DFT results

Task: estimate the r²SCAN result for Sm2Zn17 (space group R-3m).
Answer: Zn–Zn nearest-neighbor distance 2.53 angstrom and closest Sm–Zn contact distance 3.09 angstrom

Task: estimate the r²SCAN result for Eu2Fe2Ge2C (space group C2/m).
Answer: mean Bader charge on europium atoms 1.38 e, mean Bader charge on iron atoms 0.20 e, mean Bader charge on germanium atoms -0.90 e and mean Bader charge on carbon atoms -1.35 e

Task: estimate the r2SCAN+U result for Gd5V2O12 (space group C2).
Answer: per-atom electron population of the occupied Gd(5d) states 1.2, centroid of the occupied Gd 5d PDOS (E<sub>VBM</sub> = 0) -3.33 eV, per-atom electron population of the occupied Gd(4f) states 7.1, centroid of the occupied Gd 4f PDOS (E<sub>VBM</sub> = 0) -3.02 eV, per-atom electron population of the occupied V(3d) states 2.9 and centroid of the occupied V 3d PDOS (E<sub>VBM</sub> = 0) -4.26 eV

Q: What does r²SCAN give for tetragonal Ta<sub>5</sub>RhIr<sub>4</sub> (space group P4/mmm)?
A: The density of states at the Fermi energy is 0.69 per eV per atom.

Q: What does r²SCAN give for tetragonal ordered BaMg<sub>2</sub>In<sub>1.5</sub>Al<sub>0.5</sub> (space group P-4m2)?
A: The Ba 5d partial density of states at the Fermi level per eV per Ba atom is 0.71, the In 5s partial density of states at the Fermi level per eV per In atom is 0.035, the In 5p partial density of states at the Fermi level per eV per In atom is 0.89 and the Al 3p partial density of states at the Fermi level per eV per Al atom is 0.65.

Task: estimate the r²SCAN result for monoclinic HfTa<sub>3</sub>N<sub>6</sub> (space group P2<sub>1</sub>/m).
Answer: plasma frequency ω<sub>p</sub> 1.90 eV, rms Fermi velocity ⟨v_F²⟩^(1/2) 2.70 ×10⁵ m/s, figure of merit ρ<sub>0λ</sub> 43.8 ×10⁻¹⁶ Ω m², lowest plasma frequency ω<sub>p</sub> 1.29 eV, maximum plasma frequency 2.56 eV and product of bulk resistivity and mean free path (ρ<sub>0λ</sub>) along the optimal axis 24.4 ×10⁻¹⁶ Ω m²

Q: What does r2SCAN+U+rVV10 give for triclinic C<sub>8</sub>H<sub>14</sub>CoO<sub>12</sub> (space group P-1)?
A: The μ_Co is 2.63 μB.

Task: estimate the r²SCAN result for tetragonal Hf<sub>5</sub>BN<sub>4</sub> (space group I4/m).
Answer: interband imaginary permittivity ε″ at 0.5 eV 58, interband imaginary permittivity ε″ at 0.75 eV 35, interband imaginary permittivity ε″ at 1 eV 14, interband imaginary permittivity ε″ at 1.25 eV 8.5, interband imaginary permittivity ε″ at 1.5 eV 5.4 and interband imaginary permittivity ε″ at 2 eV 3.7

Q: What does r2SCAN+rVV10 give for orthorhombic iodyl fluoride (IO<sub>2</sub>F) (space group P2<sub>1</sub>2<sub>1</sub>2<sub>1</sub>)?
A: The pressure derivative of the band gap is -40.5 meV/GPa, the calculated ∂E<sub>g</sub>/∂(ln V) is 1.12 eV, the calculated slope of the minimum direct gap vs. ln(V/V<sub>0</sub>) is 1.09 eV and the bulk modulus of elasticity is 27.7 GPa.

Q: What does r²SCAN give for cubic NbFeRu<sub>2</sub> (space group Fm-3m)?
A: The color coordinate L* is 79, the CIELAB red-green coordinate a* is 0.00, the CIE 1976 b* coordinate is -7 and the CIELAB chroma C* is 7.

Q: What does r2SCAN+rVV10 give for monoclinic Rb<sub>2</sub>YPaSe<sub>4</sub> (space group P2/m)?
A: The atomic volume is 30.6 Å^3/atom.

Task: estimate the r2SCAN+rVV10 shifted to the HSE06 gap result for Ga5I4Br (space group I4).
Answer: calculated onset energy in excess of the band gap E<sub>g</sub> 0.08 eV, lowest photon energy with direct absorption coefficient α<sub>dir</sub> ≥ 10 μm⁻¹ 2.70 eV, coefficient of direct absorption for 589 nm light 2.1 per μm and ideal solar cell efficiency for a 0.5 μm thick absorber with direct absorption only 23.3 %